| formula | space group | theory | result |
|---|---|---|---|
| Fe5Cr(PO4)6 | R3, rhombohedral | r2SCAN+U | avg. Bader vol. (Fe) 8.0 Å3; avg. Bader vol. (Cr) 7.6 Å3; avg. Bader vol. (P) 2.8 Å3; avg. Bader vol. (O) 14.9 Å3 |
| CaLaMg2Sn2 | P-3m1 | DFT-r2SCAN | avg. Bader vol. (Ca) 15.2 Å3; avg. Bader vol. (La) 27.1 Å3; avg. Bader vol. (Mg) 9.1 Å3; avg. Bader vol. (Sn) 50.8 Å3 |